DFT results

Q: What does DFT-r2SCAN give for Nb₂Te (P4/nmm, No. 129)?
A: The ρ_ph(300 K) along the most conductive axis is 132.34 μΩ-cm, the resistivity anisotropy ρ_max/ρ_min is 3.99, the r2SCAN electron-phonon resistivity at 77 K in the Ziman approximation is 31.79 μΩ-cm, the phonon-limited (1/ρ)(dρ/dT) at room temperature from r2SCAN is 0.35 % per K, the Drude relaxation time at room temperature (r2SCAN) is 5.0 fs and the unscreened plasma frequency ω_p from the r²SCAN functional is 2.35 eV.